When monoclinic ScIn2GaN4(010) surface [C2/m] (film thickness 4.8 Å) is calculated with PET-MAD-S 1.6 (machine-learned potential), the surface energy is 2.28 J/m².
We ran DFT-PBEsol on trigonal K3Ta2FeO9 [P-3m1] and found that its density of states within about 0.4 eV of the Fermi level is 0.228 states/eV per atom, its spin polarisation near the Fermi level is -51.71 % and its largest spin moment on one atom is 2.089 μB.